We ran HSE on an oxygen–silicon divacancy (v_O–v_Si) in α-quartz SiO₂ (charge +1, spin 1/2, about C1 symmetry, nucleus: O with 1 O at 1.32 Å and 1 Si at 1.89 Å, 1.32 Å from the atom with the most spin) (remark: this charge is never the stable one) and found that its Fermi contact hyperfine coupling a_iso of ¹⁷O is -49.1 MHz, its b(¹⁷O) in A∥ = a + 2b is -77.2 MHz, its ¹⁷O quadrupolar coupling constant C_Q is -14.6 MHz, its quadrupole asymmetry parameter is 0.76, its Voronoi spin population of the atom is 0.429 electrons and its integrated s spin density inside the atomic PAW sphere is 0.009 electrons.
We ran r2SCAN-D4/SMD//B3LYP-D4 on Si-Cl hydrolysis of SiH₂(SiH₃)-Cl by H2O (halogen-etched Si cluster model, aqueous) (3 further explicit waters, in pure water, associative path) (remark: this method missed its lab check; rough, as its top isn't a saddle) and found that its Δ‡G at 25 °C (greatest increase from the reactants or any preceding local minimum) is 23.3 kJ/mol and its per-bond log10 TST rate (rate in s⁻¹) in water alone at T = 25 °C is 8.7.
We ran HSE06 on r2SCAN geometries on an In atom (bonded to 6 O at 2.13 to 2.60 Å) in amorphous In-Ga oxide (In:Ga = 3:1) (defect-free, quenched sample 2) (remark: such values missed their lab check, which had only other elements; a learned potential made the glass) and found that its nuclear quadrupole interaction constant C_Q(¹¹⁵In) is 278 MHz.
When an O atom (bonded to 1 In, 1 Ga and 1 Zn; 2.77 Å from the defect) at an O vacancy holding one H (charge +1; as H on metal; the missing O was bonded to 2 In and 1 Zn; nearest metals Zn at 1.8 Å, In at 2.1 Å, In at 2.1 Å, Ga at 3.3 Å and Zn at 3.5 Å) in amorphous InGaZnO4 (cooled at 3 K/ps) is calculated with r²SCAN (remark: such values missed their lab check; a learned potential made the glass), the electric quadrupole coupling constant C_Q of the O-17 nucleus is 4.45 MHz and the η (EFG) is 0.72.
We ran r2SCAN+rVV10 on polar orthorhombic (Pca21) Hf0.5Zr0.5O2 with Al on 6.25% of the cation sites, Ce on 3.12% of the cation sites and compensating vacancies on 1.56% of the O sites (stress-free, one quasi-random Zr15Hf14Al2CeO63 cell) (remark: not checked against measurements) and found that its mean optical dielectric constant is 4.89.
When decomposition of adsorbed Ir(CO)₄ to adsorbed Ir(CO)₃ and adsorbed CO on the Ir(111) surface is calculated with rev-vdW-DF2 (remark: this method puts whole depositions too far uphill; a ligand is bound by another atom than usual), the ΔE of reaction with adsorbates at infinite separation is -0.65 eV.
We ran rev-vdW-DF2 on the Al_Ni defect 1.7 Å beneath the Ni/Si-terminated (111) surface of NiSi (axes b < a < c) (remark: this method missed its lab check on pure metals; metastable, as a structure with a displaced host atom lies lower) and found that its Al-for-Ni substitutional energy E_subst (reference states: pure solid Al, pure ferromagnetic solid Ni) is 1.48 eV and its E_seg (vs. equivalent site 4.0 Å deep, negative when this site is preferred) is -0.41 eV.
We ran RPBE on rescaled rev-vdW-DF2 geometries on Si substituting for one W atom in the first layer of the W(110) surface (remark: the same calculation in rev-vdW-DF2 missed its lab check on pure metals) and found that its substitution energy of Si for W relative to bulk Si and bulk W is -1.09 eV and its E_seg (vs. equivalent site 4.4 Å deep, negative when this site is preferred) is -1.60 eV.
We ran B2GP-PLYP-D3(BJ)//ωB97X-D3(BJ) on the gas-phase DEA pathway from PH₂(NCO) to the fragment anion NCO⁻ and its neutral counterpart PH₂ (remark: not checked against measurements) and found that its reaction threshold energy from thermochemistry at 0 K is 0.03 eV.
We ran PBE0-D3(BJ) on the gas-phase reaction OsCp2 + HF → OsCpF + CpH (remark: not checked against measurements) and found that its enthalpy change of the reaction at 298 K is 255.2 kJ/mol and its ΔrS(298 K, 1 bar) is 62 J/(mol K).
When the gas-phase reaction BCl3(py) → BCl3 + pyridine (py: pyridine) is calculated with a collision-limit estimate on PBE0-D3(BJ) (remark: not checked against measurements), the log₁₀ of the upper-bound high-pressure-limit rate coefficient in s⁻¹ at 200 °C is 5.8, the log₁₀ of the upper-bound high-pressure-limit rate coefficient in s⁻¹ at 300 °C is 8.0 and the log₁₀ of the upper-bound high-pressure-limit rate coefficient in s⁻¹ at 400 °C is 9.5.
We ran RPBE ΔSCF on r2SCAN+rVV10 geometries on a surface Ru atom (bonded to 9 Ru, and to Pt of the adsorbate; level with the adsorbate-free surface's top heavy atom; one of 3 alike) beside reacted Pt(MeCp)Me3 (split into C2H6Pt (on Ru), C6H7 (on Ru) and CH3 (on Ru)) on uncovered (0001) face of ruthenium (coverage 0.99 per nm²) (remark: its lab check passed, but had no case like this; other products may be lower) and found that its Ru 3d5/2 binding energy (referenced to the Fermi level, calibrated to one measured line) is 279.81 eV and its ΔBE(Ru 3d5/2) vs. the substrate peak is -0.19 eV.
We ran r²SCAN on Al2O3 [R-3c] (corundum-type structure, in uniaxial strain normal to (0001), lateral lattice held) and found that its longitudinal elastic constant C_L in the small-strain limit is 509 GPa.
We ran r²SCAN on an O atom (bonded to 4 Zn; 2.69 Å from the defect) at interstitial H (charge -1; as H on metal; nearest metals Zn at 1.7 Å, Zn at 1.7 Å, Zn at 2.6 Å, In at 3.0 Å and Zn at 3.1 Å) in In-Zn-O in the amorphous phase (In:Zn at. ratio 1:3) (remark: not checked against measurements; a learned potential made the glass; usually not the lowest form at this charge; includes a lasting rearrangement of the glass; without the cell's charged background, about 0.2 eV higher per unit of positive charge; with the core hole its sign may differ) and found that its initial-state ΔBE(O 1s) vs. the O mean in the defect-free film is 0.39 eV and its initial-state O 1s core-level binding energy shift relative to the same atom in the defect-free structure is -0.04 eV.
We ran PBE0-D3(BJ) on gaseous Hf(CH2Ph)Cl3 and found that its dipole moment is 3.54 D, its highest occupied molecular orbital eigenvalue, ε_HOMO is -6.88 eV, its calculated energy difference between the LUMO and the HOMO is 4.92 eV, its vibrational zero-point energy is 318.0 kJ/mol, its standard molar entropy at 298 K is 485 J/(mol K) and its calculated harmonic wavenumber of the strongest IR absorption band is 377 cm-1.
When an O atom (bonded to 4 In; 3.49 Å from the defect) at an O vacancy holding one H (charge -1; as H on metal; the missing O was bonded to 3 In and 1 Ga; nearest metals Ga at 1.4 Å, In at 2.0 Å, In at 2.5 Å, In at 3.6 Å and Ga at 3.9 Å) in amorphous In-Ga-Zn oxide (In:Ga:Zn = 3:1:1) is calculated with r²SCAN (remark: such values missed their lab check; a learned potential made the glass; metals trap two of the electrons, and in HSE06 such forms are almost never as stable as charge +1), the electric quadrupole coupling constant C_Q of the O-17 nucleus is -3.08 MHz and the η (EFG) is 0.28.
We ran rev-vdW-DF2 on Zn in place of one Si atom 3.1 Å below the Si-terminated C54-TiSi2(111) surface (axes a < b < c) (remark: this method missed its lab check on pure metals; the clean surface is partly reconstructed) and found that its substitution energy of Zn for Si relative to bulk Zn and bulk Si is 0.78 eV and its E_seg (vs. equivalent site 4.4 Å deep, negative when this site is preferred) is -0.11 eV.
We ran transition-state theory on optB88-vdW//r2SCAN+rVV10 on the reaction O-[C3H9Si]* + MoCl5 → O-MoCl4* + [C3H9Si]Cl at a full inhibitor layer of (dimethylamino)trimethylsilane (bound by SiMe3(NMe2) + H* → SiC3H9* + C2H7N; 3.0 per nm²), less one molecule per cell, on hydroxylated monoclinic ZrO₂ (1̄11) surface with a bridging OH density of 4.5 nm⁻² (1.33 nm² cell, gas at 10 Pa) (remark: not checked against measurements; an unconfirmed saddle; other bonds change too; with estimated vibrations) and found that its base-10 logarithm of the unimolecular rate constant from the adsorbed state in s⁻¹ at 400 °C is 3.7.
We ran ωB97M-V//ωB97X-D3(BJ) on the gas-phase dissociation TaO(OMe)3 → TaO(OMe)2 + OCH3 (remark: not checked against measurements) and found that its BDE at 0 K is 4.92 eV.
We ran B2GP-PLYP-D3(BJ)//ωB97X-D3(BJ) on the gas-phase ion-pair formation e⁻ + Hf(NMe2)3(OH) → Hf(NMe2)2(OH)⁺ + NMe2⁻ + e⁻ (remark: not checked against measurements) and found that its reaction threshold energy from thermochemistry at 0 K is 9.22 eV.
We ran HSE06 ΔSCF on r2SCAN+rVV10 geometries on a C atom (in C4H12N, which has no bond to the surface; bonded to 2 H, N and C) of reacted BuNH2 (turned into C4H12N (with H from the slab, with no bond to the surface)) on hydroxylated anatase TiO₂(001) surface (4.7 terminal OH/nm²) (coverage 0.78 per nm²) (remark: not checked against measurements; the real surface's full reconstruction is left out; other products may be lower) and found that its core-level C 1s binding-energy shift (relative to C bonded to 2 H, N and C in gaseous BuNH2) is 1.01 eV.
When a free-standing (110) film of 8 cation layers cut from monoclinic (P21/c) HfO2 (with 5 H2O taken up on each face per 38 Å² cell) is calculated with r2SCAN+rVV10 (remark: not checked against measurements), the σ_surf along the 5.25 Å cell vector (tension-positive convention) is -0.19 N/m, the surface stress component perpendicular to the 5.25 Å axis (positive in tension) is -0.84 N/m and the shear surface stress along the 5.25 Å cell edge (absolute value) is 0.14 N/m.
We ran r2SCAN+rVV10 on Al₀.₆₇Sc₀.₃₃N (wurtzite), B content 4.17% of cation sites (stress-free, one quasi-random Al30Sc16B2N48 cell) and found that its volume per cation site is 22.68 Å³, its c/a is 1.507 and its mean dimensionless internal parameter, u is 0.3979.
We ran HSE06 at r2SCAN's lattice on a C–O defect pair (Cᵢ–Oᵢ) in diamond cubic Si (charge +1, Cs symmetry, local vibrational mode: the highest of 4) and found that its harmonic mode frequency ω (64-site supercell, Brillouin zone sampled at one point) is 1073 cm-1.